formula & symmetry & case & theory & result \\
\hline
MgNb & C2/m & without spin polarization & r²SCAN & ρ$_{calc}$ 4.79 g cm⁻³; cohesive energy (E$_{coh}$) 4.05 eV/atom; electronic DOS g(E$_{F}$) 0.879 per eV per atom \\
CoPb$_{4}$Pd$_{5}$S$_{2}$Se$_{2}$ & P-1 & - & r²SCAN & formation energy from the elements -0.4 eV/atom \\
AlGaMn$_{2}$ & P4/mmm & - & r²SCAN & bulk modulus 101 GPa \\
PtTe & P6$_{3}$/mmc & - & r²SCAN+rVV10 & ρ$_{calc}$ 12.39 g cm⁻³; cohesive energy (E$_{coh}$) 4.50 eV/atom; electronic DOS g(E$_{F}$) 0.559 per eV per atom \\